Simulation summary

At the PBE+D3(BJ) level, a (100) slab of LaAgOS (lanthanum silver oxysulfide) (space group P4/nmm) (film 8.2 angstroms in thickness) (remark: doubtful: it includes the strain energy of another functional's geometry) shows a γ$_{surf}$ of 1.09 J/m^2.
According to DFT (PBEsol), a (11$\bar{2}$0) slab of PbCdTe$_2$ (space group R$\bar{3}$m) (film 8.8 angstroms in thickness) has an ionization energy of 4.74 eV.
At the DFT (PBEsol) level, a neutral O vacancy (site 4 of 4) in ZrO2 (space group C2/m) (36-atom cell, O-rich) shows an E$_f$ of 6.43 eV.
At the DFT (PBE) level, the (0001) surface of Li2AgP (space group P63/mmc) (11.5 Å film) shows a workfunction of 2.07 eV.
At the DFT (r2SCAN) level, a (10$\bar{1}$0) slab of 4H-silicon carbide (10.7 Å thick hydrogen-passivated film) shows an electron affinity of 2.24 eV.
At the DFT (PBEsol) level, Ta$_2$NbTe$_6$ (space group C2/m) shows an E$_{form}$ of -0.42 eV atom⁻¹.
According to Stillinger-Weber (force field), Zn$_4$Se$_2$STe (space group Pmm2) has an incompressibility of 83 GPa.
According to DFT (PBE), the (11-20) surface of RuNiGe4 (space group R-3m) (6.1 Å film) has an electronic DOS in a window of about ±0.2 eV centered on the Fermi energy of 0.504 states/eV per atom.